First-principles data

rev-vdW-DF2 run on reaction MoCp(CO)2(NO)* + O* → MoCp(CO)(NO)* + CO2* on Mo(321) precovered with 10.8 O per nm², slab area 1.67 × 10⁻¹⁴ cm² per cell (remark: this method missed its lab check on clean surfaces' barriers; the barrier may be too high, as the path starts above the reactants' lowest state; the layer rearranges into a higher form than its reference, and a lower one may exist; the clean surface's cell may differ in width; the clean surface's value is doubtful) finished: TS energy shift, covered minus clean surface, gas-referenced = 4.26 eV
r²SCAN run on amorphous In-Ga-Zn oxide (In:Ga:Zn = 2:1:2), Zn atom (bonded to 4 O; 3.71 Å from the defect) at interstitial H (charge -1; as H on metal; nearest metals Zn at 1.6 Å, In at 2.1 Å, In at 2.6 Å, In at 3.0 Å and In at 3.4 Å) (remark: such values missed their lab check; a learned potential made the glass; usually not the lowest form at this charge) finished: C_Q (e²qQ/h) of ⁶⁷Zn = -19.0 MHz, asymmetry ηQ of the quadrupole coupling tensor = 0.11
PW6B95-D3(BJ)//ωB97X-D3(BJ) run on an intermediate of the gas-phase protolysis MoO(NH2)3Cl + NH3 → MoO(NH2)4 + HCl, singlet, whose only reacting bonds are the old H-N and the new Mo-N, off the path (remark: not checked against measurements) finished: enthalpy minus the summed enthalpies of the isolated reactants, all at 298 K = 27.2 kJ mol⁻¹
G0W0@ωB97X-D3(BJ)//ωB97X-D3(BJ) run on gaseous P(OH)2, name: dihydroxophosphorus (remark: not checked against measurements) finished: ionization energy of occupied level 7, counted from the highest, degenerate levels grouped = 14.6 eV, ionization energy of occupied level 8, counted from the highest, degenerate levels grouped = 14.9 eV, ionization energy of occupied level 9, counted from the highest, degenerate levels grouped = 15.6 eV, ionization energy of occupied level 10, counted from the highest, degenerate levels grouped = 16.0 eV, ionization energy of occupied level 11, counted from the highest, degenerate levels grouped = 18.6 eV, ionization energy of occupied level 12, counted from the highest, degenerate levels grouped = 20.6 eV
rev-vdW-DF2 run on breakdown of CHCHCC already adsorbed on Co/Si-terminated CoSi2(110) into C2H2* and C2* finished: TS bond distance of the cleaving C–C bond = 2.14 Å, ν‡ (magnitude of the imaginary frequency, fixed slab) = 419 cm^-1, net atomic Bader charges summed over the adsorbate in the transition state = -2.94 e, zero-point energy correction to the forward activation energy = -0.07 eV
r²SCAN on r²SCAN+rVV10 geometries run on amorphous-phase GeSe, reaction Ge-Se + H2O → Ge-OH + H-Se of one molecule with one Ge-Se bond, local geometry of one site selected for a low transition state: Ge–Se 2.52 Å, Ge–Se–Ge 89°, 3 Se nearest neighbours at the attacked Ge, 2 Ge at the leaving Se (remark: barely checked against measurements; a learned potential made the glass; probably about 0.2 eV too low, to judge by coupled cluster on molecules; the attacked bond doesn't fully break; a higher saddle may lie on the way) finished: ΔE‡ (relative to the separated gas molecule and glass) = 0.68 eV, activation energy Ea from the lowest-energy pre-reaction state at the bond = 0.87 eV
harmonic transition-state theory on RPBE//rev-vdW-DF2 run on reaction HF* → F* + H* on Si-terminated MnP-type RhSi(011) (axes b < a < c) precovered with 10.1 F per nm², slab area 1.58 × 10⁻¹⁴ cm² per cell (remark: the layer has a lower arrangement that the search missed; the surface itself rearranges; counts from the reactant's rearranged layer; the top may be too high, as its layer is in a higher form than the reactant's; may include a further rebuilding of the surface; any barrier to entering the layer is left out) finished: log₁₀ of the reaction probability per gas-surface collision at 300 °C, without blocking by the layer = -6.4
HSE06 run on ordered Ga0.5Al0.5Sb (P-4m2), Ca_Ga, atomically ordered alloy (remark: spin-orbit coupling matters here, and is left out; may be too deep; not checked against measurements) finished: (0/1-) charge transition level above the VBM = 0.02 eV, (0/1-) charge transition level below the CBM = 1.07 eV
r²SCAN run on α-Al2O3 (R-3c), Ge on Al's site next to Zn on Al's site, charge 0 (remark: such values missed their lab check) finished: initial-state chemical shift of the O 1s binding energy with respect to the defect-free host, averaged over 3 atoms located 1.5 Å from the center of the defect = 0.16 eV, initial-state chemical shift of the O 1s binding energy with respect to the defect-free host, averaged over 3 atoms located 2.7 Å from the center of the defect = -0.24 eV, initial-state chemical shift of the O 1s binding energy with respect to the defect-free host, averaged over 3 atoms located 2.9 Å from the center of the defect = 0.58 eV, initial-state chemical shift of the O 1s binding energy with respect to the defect-free host, averaged over 2 atoms located 4.6 Å from the center of the defect = -0.19 eV
r²SCAN molecular dynamics run on Cl-substituted a-HfO2 that started with 6.7 OH per nm², with 5.0 Cl per nm² replacing OH, recoil ejection of Cl from the surface, outward normal impulse on the chlorine atom, bound to the surface via 3 hafnium neighbors and recessed 2.01 Å from the highest atom, recoil energy 7.69 eV, one trajectory in a 1.19 nm² cell at 0 K (remark: the fragment may still share charge with the slab where its flight was stopped; a learned potential made the glass) finished: sphere-integrated magnetic moment on the Cl after 75.82 fs = 0.00 Bohr magnetons, sphere-integrated magnetic moment on the Cl after 90.82 fs = 0.00 Bohr magnetons, sphere-integrated magnetic moment on the Cl after 105.82 fs = 0.24 Bohr magnetons
G0W0 from r²SCAN + r²SCAN relaxation energies run on zircon-type ZrSiO4, Au_i (remark: a lower state may be missing; the guest may have taken a host atom's site; spin-orbit coupling matters here, and is left out; less sure for a partly filled d or f shell; the carriers may be the host's own; the host's gap may be too narrow; not converged with the cell's size; not checked against measurements) finished: (1+/1-) charge transition level above the VBM = 4.61 eV
HSE06-D3(BJ) on r²SCAN+rVV10 geometries run on bilayer of GaSe-type Ga2SSe (Se-Ga-Ga-S from the bottom) on GaS in AbbA CbbC stacking, site order bottom to top, uppercase = anion, coherently strained layers (remark: not checked against measurements) finished: out-of-plane potential difference (top minus bottom, in vacuum) = -212.6 mV
LAK on r²SCAN geometries run on amorphous indium gallium zinc oxide with an atomic ratio of In:Ga:Zn = 1:3:6, O atom (bonded to 1 In, 1 Ga and 1 Zn; 3.28 Å from the defect) at an O vacancy holding one H (charge -1; as H on metal; the missing O was bonded to 1 In, 1 Ga and 2 Zn; nearest metals Zn at 1.9 Å, Zn at 2.0 Å, Ga at 2.0 Å, In at 2.2 Å and Zn at 2.8 Å) (remark: such values missed their lab check; a learned potential made the glass; it may ionize in a larger cell; metals trap two of the electrons, and in HSE06 such forms are almost never as stable as charge +1) finished: ¹⁷O quadrupole coupling C_Q (eQV_zz/h) = 4.51 MHz
ωB97M-V//r²SCAN+rVV10 run on hydroxylated bixbyite Y2O3(111), with 3.1 bridging OH per nm², reaction O-H* + InMe3 → O-InMe2* + CH4 (first ligand exchange), 1.94 nm² cell (remark: not checked against measurements) finished: reactant adsorption energy (negative if bound) = -1.96 eV, energy change on going from the separated reactants to the separated products = -1.62 eV, energy change from separated reactants to products still adsorbed on the surface = -1.83 eV, product desorption energy = 0.21 eV
HSE06 run on H_i near the HfO2/GaN(0001) interface, z = 1.0 Å into the a-HfO2 from interface 1, GaN Ga face (0001) against amorphous HfO2, coordination 1 O (q = +1) and 2 Hf (q = -1) (remark: one site in one model; the H stays a proton, with its electrons on the stack's own atoms; this method missed its lab check) finished: isotropic Hf-177 hyperfine coupling constant of the atom with the largest spin density, charge state 0 = 191.8 MHz
r²SCAN+rVV10 run on Nb_6 cluster adsorbed on Rh(111), most stable configuration found, no reaction with the surface (remark: this method missed its lab check; the program warned about an electronic state; the slab's magnetism may be an artefact) finished: detachment energy of one atom to an isolated adatom = -0.23 eV